Relaxed structures from a DFT study of the step PH3(g) → PH2* + H* (at two bonded surface atoms (bare Ge and bare Ge)) on otherwise H-covered Si(110)

They can include metastable forms, forms that only their symmetry keeps from distorting, and reference structures, such as a clean host or a free molecule. Many lattices were held, and may come from another functional. Learned potentials proposed many of the starting structures, and made any amorphous part.

A slab (2 Ge, 25 H, 1 P and 58 Si atoms), relaxed in r2SCAN+rVV10 with the first 24 atoms held:
86
Lattice="11.5311 0 0 0 10.8716 0 0 0 21" pbc="T T F"
H 0 0.499 4.75
H 3.844 0.499 4.75
H 7.687 0.499 4.75
H 1.922 3.578 4.75
H 5.766 3.578 4.75
H 9.609 3.578 4.75
H 0 5.934 4.75
H 3.844 5.934 4.75
H 7.687 5.934 4.75
H 1.922 9.014 4.75
H 5.766 9.014 4.75
H 9.609 9.014 4.75
Si 0 1.359 5.967
Si 3.844 1.359 5.967
Si 7.687 1.359 5.967
Si 1.922 2.718 5.967
Si 5.766 2.718 5.967
Si 9.609 2.718 5.967
Si 0 6.795 5.967
Si 3.844 6.795 5.967
Si 7.687 6.795 5.967
Si 1.922 8.154 5.967
Si 5.766 8.154 5.967
Si 9.609 8.154 5.967
Si 0.001 0 7.877
Si 3.846 0.002 7.88
Si 7.685 0.002 7.88
Si 1.925 4.077 7.879
Si 5.765 4.074 7.888
Si 9.607 4.076 7.877
Si -0.001 5.428 7.873
Si 3.845 5.433 7.879
Si 7.686 5.432 7.877
Si 1.922 9.515 7.877
Si 5.765 9.514 7.88
Si 9.608 9.517 7.875
Si 0.001 1.37 9.788
Si 3.848 1.361 9.801
Si 7.685 1.364 9.798
Si 1.926 2.721 9.799
Si 5.766 2.728 9.825
Si 9.607 2.721 9.796
Si 3.843 6.792 9.796
Si 7.69 6.793 9.792
Si 11.528 6.786 9.786
Si 1.915 8.142 9.783
Si 5.768 8.146 9.792
Si 9.613 8.149 9.785
Si 0.003 0.013 11.701
Si 1.92 4.081 11.719
Si 5.765 4.103 11.75
Si 9.608 4.075 11.719
Si 3.838 5.447 11.727
Si 7.694 5.446 11.72
Si 11.528 5.437 11.713
Si 1.908 9.508 11.689
Si 5.772 9.498 11.712
Si 9.622 9.519 11.69
Si 3.84 10.835 11.688
Si 7.693 10.86 11.701
Ge 3.812 1.316 13.642
Si 7.725 1.323 13.623
Si 11.528 1.366 13.621
Si 1.897 2.721 13.631
Si 9.61 2.7 13.624
Si 0.001 6.814 13.616
Si 3.827 6.832 13.625
Si 7.716 6.832 13.616
Si 5.771 8.144 13.635
Si 1.91 8.169 13.61
Si 9.628 8.175 13.606
Ge 5.794 2.7 13.699
H 0.001 0.488 14.831
H 7.738 0.45 14.835
H 1.894 3.592 14.845
H 9.596 3.568 14.842
H 11.526 5.948 14.834
H 3.776 5.974 14.845
H 7.788 5.973 14.834
H 1.898 9.05 14.817
H 5.773 9.029 14.839
H 9.631 9.05 14.817
H 3.795 0.421 14.896
H 5.992 4.959 15.496
P 5.743 3.613 15.861
H 4.334 3.798 15.857

A slab (2 Ge, 25 H, 1 P and 58 Si atoms), relaxed in rev-vdW-DF2 with the first 24 atoms held:
86
Lattice="11.5311 0 0 0 10.8716 0 0 0 21" pbc="T T F"
H 0 0.499 4.75
H 3.844 0.499 4.75
H 7.687 0.499 4.75
H 1.922 3.578 4.75
H 5.766 3.578 4.75
H 9.609 3.578 4.75
H 0 5.934 4.75
H 3.844 5.934 4.75
H 7.687 5.934 4.75
H 1.922 9.014 4.75
H 5.766 9.014 4.75
H 9.609 9.014 4.75
Si 0 1.359 5.967
Si 3.844 1.359 5.967
Si 7.687 1.359 5.967
Si 1.922 2.718 5.967
Si 5.766 2.718 5.967
Si 9.609 2.718 5.967
Si 0 6.795 5.967
Si 3.844 6.795 5.967
Si 7.687 6.795 5.967
Si 1.922 8.154 5.967
Si 5.766 8.154 5.967
Si 9.609 8.154 5.967
Si 0 0.004 7.891
Si 3.846 0.005 7.893
Si 7.684 0.006 7.893
Si 1.925 4.074 7.891
Si 5.765 4.07 7.903
Si 9.606 4.073 7.889
Si -0.001 5.43 7.885
Si 3.846 5.436 7.892
Si 7.686 5.435 7.89
Si 1.923 9.512 7.89
Si 5.765 9.51 7.892
Si 9.608 9.514 7.889
Si 0.001 1.369 9.812
Si 3.848 1.359 9.825
Si 7.684 1.363 9.823
Si 1.926 2.723 9.823
Si 9.606 2.724 9.821
Si 3.843 6.789 9.822
Si 7.69 6.789 9.817
Si 11.527 6.782 9.81
Si 1.914 8.142 9.807
Si 5.767 8.147 9.816
Si 9.613 8.15 9.809
Si 5.765 2.731 9.854
Si 0.002 0.018 11.736
Si 11.527 5.44 11.749
Si 1.904 9.502 11.724
Si 5.772 9.493 11.748
Si 9.622 9.516 11.725
Si 3.837 10.835 11.722
Si 7.692 10.862 11.736
Si 1.92 4.077 11.756
Si 5.764 4.099 11.793
Si 9.606 4.072 11.756
Si 3.837 5.451 11.767
Si 7.693 5.45 11.759
Ge 3.802 1.303 13.698
Si 7.725 1.313 13.677
Si 11.523 1.362 13.675
Si 1.89 2.726 13.684
Si 9.606 2.705 13.677
Si 0 6.809 13.669
Si 3.826 6.831 13.68
Si 7.717 6.831 13.67
Si 1.908 8.174 13.663
Si 5.771 8.151 13.69
Si 9.629 8.182 13.659
Ge 5.789 2.698 13.764
H 7.746 0.419 14.89
H 11.528 0.464 14.885
H 1.888 3.615 14.902
H 9.593 3.591 14.898
H 11.525 5.924 14.89
H 3.775 5.957 14.902
H 7.792 5.955 14.891
H 1.894 9.074 14.871
H 5.774 9.056 14.895
H 9.634 9.076 14.872
H 3.777 0.385 14.954
H 6.019 4.959 15.586
H 4.328 3.817 15.934
P 5.746 3.604 15.95

A slab (2 Ge, 25 H, 1 P and 58 Si atoms), relaxed in PBEsol with the first 24 atoms held:
86
Lattice="11.5311 0 0 0 10.8716 0 0 0 21" pbc="T T F"
H 0 0.499 4.75
H 3.844 0.499 4.75
H 7.687 0.499 4.75
H 1.922 3.578 4.75
H 5.766 3.578 4.75
H 9.609 3.578 4.75
H 0 5.934 4.75
H 3.844 5.934 4.75
H 7.687 5.934 4.75
H 1.922 9.014 4.75
H 5.766 9.014 4.75
H 9.609 9.014 4.75
Si 0 1.359 5.967
Si 3.844 1.359 5.967
Si 7.687 1.359 5.967
Si 1.922 2.718 5.967
Si 5.766 2.718 5.967
Si 9.609 2.718 5.967
Si 0 6.795 5.967
Si 3.844 6.795 5.967
Si 7.687 6.795 5.967
Si 1.922 8.154 5.967
Si 5.766 8.154 5.967
Si 9.609 8.154 5.967
Si 0 0 7.878
Si 3.845 0.002 7.88
Si 7.685 0.003 7.881
Si 1.924 4.076 7.879
Si 5.765 4.074 7.889
Si 9.607 4.075 7.877
Si 3.845 5.434 7.879
Si 7.687 5.433 7.877
Si 11.53 5.427 7.872
Si 1.922 9.514 7.877
Si 5.766 9.513 7.879
Si 9.608 9.515 7.877
Si 0 1.369 9.789
Si 3.847 1.363 9.798
Si 7.684 1.365 9.798
Si 1.924 2.721 9.799
Si 5.765 2.728 9.826
Si 9.607 2.721 9.797
Si 3.843 6.791 9.796
Si 7.69 6.79 9.794
Si 11.527 6.784 9.786
Si 1.914 8.14 9.783
Si 5.768 8.145 9.79
Si 9.612 8.148 9.787
Si 0.002 0.012 11.702
Si 1.92 4.08 11.719
Si 9.607 4.075 11.72
Si 3.838 5.445 11.727
Si 7.691 5.444 11.723
Si 11.528 5.437 11.714
Si 1.906 9.504 11.689
Si 5.772 9.501 11.706
Si 9.62 9.519 11.693
Si 3.837 10.834 11.682
Si 7.692 10.863 11.703
Si 5.763 4.095 11.756
Ge 3.805 1.304 13.64
Si 7.723 1.323 13.629
Si 11.527 1.365 13.623
Si 1.898 2.718 13.63
Si 9.61 2.7 13.625
Si 0 6.813 13.617
Si 3.83 6.832 13.623
Si 7.709 6.836 13.615
Si 1.91 8.168 13.612
Si 5.768 8.151 13.628
Si 9.626 8.174 13.61
Ge 5.785 2.692 13.708
H 7.747 0.437 14.848
H 0 0.478 14.842
H 11.526 5.937 14.845
H 5.77 9.045 14.843
H 1.9 9.059 14.828
H 9.629 9.059 14.831
H 3.776 0.396 14.894
H 1.904 3.596 14.857
H 9.6 3.577 14.853
H 3.797 5.966 14.855
H 7.761 5.973 14.851
H 6.156 4.918 15.491
H 4.319 3.994 15.723
P 5.696 3.611 15.86
